First-principles data

AcOH/Re(0001) (clean surface), molecularly adsorbed at 0.95 per nm²
functional: vdW-DF2
remark: at best metastable, as a reacted form is lower in r2SCAN+rVV10
shortest bond from adsorbate O to surface Re: 2.32 Å